Task: estimate the r²SCAN+rVV10 result for Cu substituting for Al at the coincidence interface of NiAl(110) with two sheets of graphene (one solute atom per 1.04 nm², matched at 9:20 surface cells, rotated by 30°, graphene strained by 0.8% and -1.2%) (remark: not checked against measurements; an idealized interface, with no sites tried inside the graphene).
Answer: free-surface segregation energy from a substitutional site in bulk NiAl (negative if bound) (solute on the NiAl fracture surface) 0.14 eV